Calculated properties

Within PBEsol, the (101) surface of tetragonal YNbO4 (space group I41/a) (4.7 Å film) is found to have an E_vac − E_VBM of 5.8 eV.

the NaLiTe(100) surface (space group P4/nmm) (9.0 Å film) was studied in HSE06, where its E_vac − E_VBM equals 5.0 eV.

Within r²SCAN, the (010) surface of Ba2ThCu2Se5 (space group C2/m) (4.2 Å film) is found to have an E_vac − E_VBM of 4.5 eV.

Within LDA, the Ti2Se3(10-11) surface (space group R-3c) (7.8 Å film) is found to have an E_vac − E_VBM of 5.0 eV.

Within PBEsol, the CaPdBN(100) surface (space group P4/nmm) (9.3 Å film) is found to have an E_vac − E_VBM of 3.0 eV.

La substituting for Y in a sheet of YI3 (1 in 8) was studied in HSE06, where its E_vac − E_VBM equals 7.3 eV.

the CsClF2(010) surface (space group C2/m) (12.1 Å film) was studied in TASK, where its E_vac − E_VBM equals 6.4 eV.

A 2D sheet of HfTiSnS6 (space group Cm) (3 layers) was studied in HISS (remark: doubtful), where its E_vac − E_VBM equals 7.5 eV.

Within PBEsol, the Ga5N2P2As(100) surface (space group Imm2) (3.6 Å film) is found to have an E_vac − E_VBM of 4.6 eV.

Within HSE06+SOC, the (100) surface of KMnCl3 (space group P4/mbm) (3.4 Å film) (remark: not the ground state) is found to have an E_vac − E_VBM of 6.2 eV.

Within LDA, a slab cut parallel to the (11-20) plane of MgCu2Se2 (about 8 Å thick (on the ordered crystal's own axes), with Te for the outermost Se) is found to have an E_vac − E_VBM of 4.6 eV.

A 2D sheet of InGeS3 (space group C2/m) (2 layers) was studied in HSE06+D3(BJ), where its E_vac − E_VBM equals 6.1 eV.

A 2D sheet of Mn3PtS8 (space group R-3m) (1 layer) was studied in r²SCAN, where its E_vac − E_VBM equals 6.2 eV.

A neutral Se-site vacancy (VSe) (site 1 of 2) in a sheet of ReSeTe (36-atom cell) was studied in HSE06, where its E_vac − E_VBM equals 5.0 eV.

Within HSE06, a Te atom occupying a Se lattice site (TeSe) (site 1 of 2) in a sheet of ZrSe2I2 (1 in 12) (remark: doubtful) is found to have an E_vac − E_VBM of 6.3 eV.

Within PBEsol, the ScGaAl2O6(10-10) surface (space group P-3m1) (8.2 Å film) is found to have an E_vac − E_VBM of 6.2 eV.

Within r²SCAN, a slab cut parallel to the (010) plane of Sr2FeTaO6 (about 11 Å thick) (remark: not the ground state) is found to have an E_vac − E_VBM of 5.3 eV.

Within r2SCAN+D4, the (11-20) surface of CdZn3Se2Te2 (space group R3m) (8.4 Å film) is found to have an E_vac − E_VBM of 5.7 eV.

Within SCAN+rVV10, the Rb3TaSe2Po2(110) surface (space group Fmm2) (17.0 Å film) is found to have an E_vac − E_VBM of 4.9 eV.

A 2D sheet of γ′-GaSe (2 layers) was studied in HSE12s, where its E_vac − E_VBM equals 6.0 eV. Experimentally, GaSe (phase not stated) has an ionisation energy of 5.4 eV.

Within vdW-DF3-opt1, a 2D sheet of GeSbSe (space group C2/m) (2 layers) is found to have an E_vac − E_VBM of 4.7 eV.

the Bi3Te2Se2(110) surface (space group C2/m) (8.3 Å film) was studied in r²SCAN, where its E_vac − E_VBM equals 4.4 eV.

Within BEEF-vdW, the (110) surface of CsVCl6 (space group F-43m) (14.2 Å film) is found to have an E_vac − E_VBM of 7.4 eV.

Within HISS, the (001) surface of YInO3 (space group Pnma) (10.9 Å film) is found to have an E_vac − E_VBM of 7.0 eV.